Simulation summary

- bare Rh(111), surface Rh atom (bonded to 9 Rh, and to C of the adsorbate; 0.2 Å above the adsorbate-free surface's top heavy atom) beside intact adsorbed acetylacetone (enol), coverage 1.01 per nm²: PBEsol ΔSCF on r2SCAN+rVV10 geometries (remark: its lab check passed, but had no case like this) Fermi-referenced Rh 3d5/2 XPS binding energy calibrated to a single measured peak 306.83 eV, Rh 3d5/2 binding energy shift relative to the substrate peak -0.38 eV